When rhombohedral Br₆Cu₂Mo [R3̄] ((0001) biaxial strain, ε = -1.2%) is calculated with rVV10, the N(E) within ~0.2 eV of EF is 0.515 states/eV per atom, the near-EF spin polarization is 97.75 %, the highest spin moment of any atom is 1.787 μB, the strain energy is 1.583 meV atom⁻¹ and the avg. in-plane stress (+ = tension) is -0.865 GPa.
When zinc-blende BP [F4̄3m] (ε_[110] = -1%, uniaxial) is calculated with DFT-PBEsol, the static dielectric constant κ is 9.5. Measurements on unstrained BP (zincblende, F-43m) find a static permittivity of 11 (300 K).
We ran DFT-HSE06 on rhombohedral ordered InP₀.₂As₀.₈ [R3m] and found that its calculated smallest direct gap is 0.522 eV.
When monoclinic Br₄I₂NbO₂Ta [Cm] (ε_[001] = -0.8%, uniaxial) is calculated with HSE06+D3(BJ), the calculated band-gap energy is 1.76 eV.
We ran DFT-PBEsol on tetragonal Al₂LiLu₃ [P4/mmm] and found that its V/N is 21.5 Å^3/atom.
We ran PET-OMAD-S (machine-learned potential) on trigonal Cu₂Mg₂P₄Sr₃ [P3̄m1] (remark: without LO-TO splitting) and found that its ω_max(Γ) is 340 cm-1.
We ran DFT-r2SCAN on rhombohedral BaCu₂Li [R3m] and found that its density is 4.886 g cm⁻³, its mean distance to the closest neighbouring atom is 2.674 Å, its unit-cell edge length a is 4.349 Å, its cell length c is 16.89 Å and its average of the 6 shortest interatomic distances from the Li site is 2.609 Å.
When WPtRu [P4/nmm] (on the lattice of WPtCu) is calculated with DFT-r2SCAN, the calculated band-gap energy is 0.00 eV.
When RuB [P-6m2] is calculated with SG4, the N(E) within ~0.2 eV of EF is 0.267 states/eV per atom and the mean Fermi velocity ⟨vF⟩ is 6.775 10⁵ m/s.
When tetragonal As₄BeGe₂Zn [I4̄] (shear strain of +6.75% between the [100] and [001] directions) is calculated with DFT-r2SCAN, the calculated band-gap energy is 0.46 eV.
We ran DFT-r2SCAN on tetragonal GeHf₂SiTi₂ [P4mm] and found that its lowest zone-center optical phonon frequency (negative if imaginary) is 103.5 cm-1.
When hexagonal Hf₅Zn [P6̄2m] is calculated with PET-OMAD-S (machine-learned potential), the single-crystal elastic constant C44 is 40.07 GPa, the ν (Hill average) is 0.307, the longitudinal sound velocity vl (polycrystalline) is 3.462 km s⁻¹, the transverse sound velocity vt of the polycrystalline aggregate is 1.828 km s⁻¹ and the elastic Debye temperature θD is 222.8 K.
We ran optB88-vdW on hexagonal Cu₅In [P6̄2m] and found that its V/N is 13.6 Å^3/atom.
We ran DFT-r2SCAN on cubic LaMoO₆Ra₂ [Fm3̄m] and found that its N(E) within ~0.2 eV of EF is 0.415 states/eV per atom.
When monoclinic AlB₂GaN₄ [Cm] ((100) biaxial strain, ε = -0.8%) is calculated with DFT-PBEsol, the calculated band-gap energy is 3.71 eV.
When Cd2SiO4 [C2/m] is calculated with SevenNet-l3i5+D3(BJ) (machine-learned potential) (remark: without LO-TO splitting), the ω_max(Γ) is 761 cm-1.
When monoclinic InO₄W [P2₁/c] (ε_[100] = -3.6%, uniaxial) is calculated with DFT-HSE06, the V/N is 11.8 Å^3/atom.
When In2Ga2PAs3 [Pmm2] is calculated with PBEsol+D3(BJ), the ΔEf is -0.19 eV per atom.
We ran AM05 on hexagonal LiPSr [P6̄m2] (+2.4% (112̄0) biaxial strain, out-of-plane dimension fixed) (remark: without LO-TO splitting) and found that its ω_max(Γ) is 428 cm-1.
When rhombohedral Ga₂InN₄Sc [R3̄m] is calculated with DFT-PBEsol, the calculated band-gap energy is 1.31 eV.
We ran DFT-PBEsol on orthorhombic AgMoRu₅W [Amm2] and found that its compression modulus is 301 GPa.
We ran DFT-r2SCAN on orthorhombic AuLiMgSe₂ [Pccm] and found that its effective mass of electrons is 0.64 m_e.
We ran DFT-r2SCAN on trigonal Al₃As₆B₂Ga [P3m1] and found that its ΔEf is -0.24 eV per atom.
When Hg2Pb2AsP2Sb [C2] is calculated with DFT-HSE06, the V/N is 29.8 Å^3/atom.